formula, system, method, remark, result
film of SiO2 on (001) Si0.75Ge0.25 fully strained to Si, "Si vacancy (charge -1; spin moment 1 μB; 3.4 Å into the Si0.75Ge0.25 from the interface; nearest its centre are Si at 0.3 Å, Si at 2.1 Å and Si at 2.4 Å) in a stack", PBEsol on HSE06 geometries, atoms' shifts narrowly missed their lab check; one small model of the interface; the alloy is an ordered stand-in; atoms move off their sites; a bond of the stack has broken; the defect has rebonded away from its first site, "initial-state O 1s binding-energy shift caused by the defect (one atom 3.8 Å from the defect's centre, the higher in value of 2 sorts there) -0.20 eV; initial-state Si 2p binding-energy shift caused by the defect (one atom 3.9 Å from the defect's centre) -0.30 eV; initial-state Ge 2p binding-energy shift caused by the defect (one atom 3.9 Å from the defect's centre) -0.31 eV"
amorphous Al2O3 on an amorphous SiO2 substrate, "O vacancy (charge +2; 3.7 Å into the amorphous Al2O3 from the interface; nearest its centre are Al at 1.7 Å, O at 2.0 Å and O at 2.0 Å) in a stack", PBEsol on HSE06 geometries, atoms' shifts narrowly missed their lab check; one small model of the interface; includes a wider rearrangement of the stack, "initial-state O 1s binding-energy shift caused by the defect (one atom 2.7 Å from the defect's centre, the lower in value of 2 sorts there) 0.97 eV; initial-state O 1s binding-energy shift caused by the defect (one atom 2.7 Å from the defect's centre, the higher in value of 2 sorts there) 1.28 eV; initial-state O 1s binding-energy shift caused by the defect (one atom 2.8 Å from the defect's centre) 0.94 eV; initial-state Al 2p binding-energy shift caused by the defect (one atom 2.8 Å from the defect's centre) 0.86 eV; initial-state O 1s binding-energy shift caused by the defect (one atom 2.9 Å from the defect's centre, the lower in value of 2 sorts there) 0.48 eV; initial-state O 1s binding-energy shift caused by the defect (one atom 2.9 Å from the defect's centre, the higher in value of 2 sorts there) 0.55 eV"
amorphous Al2O3 on amorphous InGa3Zn2O8, "interstitial O (charge 0; 2.9 Å into the amorphous Al2O3 from the interface; nearest its centre are O at 0.0 Å, O at 1.5 Å and Al at 2.1 Å) in a stack", PBEsol on HSE06 geometries, atoms' shifts narrowly missed their lab check; one small model of the interface; includes a wider rearrangement of the stack, "initial-state O 1s binding-energy shift caused by the defect (one atom 1.5 Å from the defect's centre) 2.80 eV; initial-state Al 2p binding-energy shift caused by the defect (one atom 2.1 Å from the defect's centre, the 3rd highest in value of 3 sorts there) -0.15 eV; initial-state Al 2p binding-energy shift caused by the defect (one atom 2.1 Å from the defect's centre, the 2nd highest in value of 3 sorts there) -0.03 eV; initial-state Al 2p binding-energy shift caused by the defect (one atom 2.1 Å from the defect's centre, the highest in value of 3 sorts there) 0.30 eV; initial-state O 1s binding-energy shift caused by the defect (one atom 2.3 Å from the defect's centre) -0.49 eV; initial-state O 1s binding-energy shift caused by the defect (one atom 2.5 Å from the defect's centre) -0.24 eV"
a-SiO2/a-InGaZnO4 stack (model 2), "O vacancy with added H (charge +3; 0.3 Å into the amorphous InGaZnO4 from the interface; nearest its centre are H at 0.0 Å, O at 1.0 Å and Zn at 2.5 Å) in a stack", PBEsol on HSE06 geometries, atoms' shifts narrowly missed their lab check; one small model of the interface; includes a wider rearrangement of the stack; atoms move off their sites; the passivant doesn't stay bonded at the defect, initial-state O 1s binding-energy shift caused by the defect (one atom 3.5 Å from the defect's centre) 1.59 eV; initial-state O 1s binding-energy shift caused by the defect (one atom 3.6 Å from the defect's centre) 0.78 eV; initial-state Si 2p binding-energy shift caused by the defect (one atom 3.7 Å from the defect's centre) 0.90 eV; initial-state O 1s binding-energy shift caused by the defect (one atom 3.8 Å from the defect's centre) 1.02 eV
SiO2 on the polar faces of 4H-SiC, "Si dangling bond (backed by three C) with N in place of the Si (charge +1; spin moment 1 μB; 1.2 Å into the 4H-SiC from the interface at the Si face (0001) of 4H-SiC; nearest its centre are N at 0.0 Å, C at 1.5 Å and C at 1.5 Å) in a stack", PBEsol on HSE06 geometries, atoms' shifts narrowly missed their lab check; one small model of the interface, initial-state O 1s binding-energy shift caused by the defect (one atom 3.3 Å from the defect's centre) 0.39 eV
amorphous HfO2 on an amorphous Al2O3 substrate, "interstitial H (charge +1; 4.9 Å into the amorphous Al2O3 from the interface; nearest its centre are H at 0.0 Å, O at 1.0 Å and O at 1.4 Å) in a stack", PBEsol on HSE06 geometries, atoms' shifts narrowly missed their lab check; one small model of the interface, "initial-state O 1s binding-energy shift caused by the defect (one atom 1.0 Å from the defect's centre) 1.17 eV; initial-state O 1s binding-energy shift caused by the defect (one atom 1.4 Å from the defect's centre) 0.94 eV; initial-state Al 2p binding-energy shift caused by the defect (one atom 2.2 Å from the defect's centre) 0.51 eV; initial-state Al 2p binding-energy shift caused by the defect (one atom 2.4 Å from the defect's centre, the lower in value of 2 sorts there) 0.46 eV; initial-state Al 2p binding-energy shift caused by the defect (one atom 2.4 Å from the defect's centre, the higher in value of 2 sorts there) 0.91 eV; initial-state O 1s binding-energy shift caused by the defect (one atom 2.6 Å from the defect's centre, the lower in value of 2 sorts there) 0.34 eV"
amorphous SiO2 capacitor with W(110) electrodes and 1.8 excess O atoms per nm², "O vacancy (1.7 Å into the amorphous SiO2 from the electrode's outer plane; nearest its centre are Si at 1.1 Å, O at 1.9 Å and W at 2.0 Å) in a stack", PBEsol on r²SCAN geometries, "atoms' shifts narrowly missed their lab check; one small model of the interface; the stack has a lower, rebuilt form", initial-state O 1s binding-energy shift caused by the defect (one atom 2.9 Å from the defect's centre) 0.05 eV; initial-state W 4f binding-energy shift caused by the defect (mean over 2 atoms 3.1 Å from the defect's centre) 0.06 eV; initial-state Si 2p binding-energy shift caused by the defect (one atom 3.2 Å from the defect's centre) -0.09 eV; initial-state Si 2p binding-energy shift caused by the defect (one atom 3.5 Å from the defect's centre) 0.03 eV; initial-state Si 2p binding-energy shift caused by the defect (one atom 3.6 Å from the defect's centre) 0.03 eV; initial-state W 4f binding-energy shift caused by the defect (mean over 2 atoms 3.8 Å from the defect's centre) 0.06 eV
SiO2 on (111) silicon, "Si dangling bond (backed by two O and one Si) (charge +1; 1.2 Å into the amorphous SiO2 from the interface; nearest its centre are Si at 0.0 Å, O at 1.6 Å and O at 1.6 Å) in a stack", PBEsol on HSE06 geometries, atoms' shifts narrowly missed their lab check; one small model of the interface, initial-state O 1s binding-energy shift caused by the defect (one atom 3.9 Å from the defect's centre) 0.59 eV; initial-state Si 2p binding-energy shift caused by the defect (one atom 4.0 Å from the defect's centre) 0.43 eV; initial-state O 1s binding-energy shift caused by the defect (one atom 4.1 Å from the defect's centre) 0.60 eV
amorphous ZrO2 on an amorphous Al2O3 substrate, "O vacancy (charge +1; spin moment 1 μB; 0.5 Å into the amorphous Al2O3 from the interface; nearest its centre are Al at 1.8 Å, Zr at 2.0 Å and O at 2.1 Å) in a stack", PBEsol on HSE06 geometries, atoms' shifts narrowly missed their lab check; one small model of the interface, "initial-state O 1s binding-energy shift caused by the defect (one atom 3.5 Å from the defect's centre) 0.01 eV; initial-state Zr 3d binding-energy shift caused by the defect (one atom 3.6 Å from the defect's centre) 0.12 eV; initial-state O 1s binding-energy shift caused by the defect (one atom 3.6 Å from the defect's centre, the lower in value of 2 sorts there) -0.01 eV; initial-state O 1s binding-energy shift caused by the defect (one atom 3.6 Å from the defect's centre, the higher in value of 2 sorts there) 0.12 eV"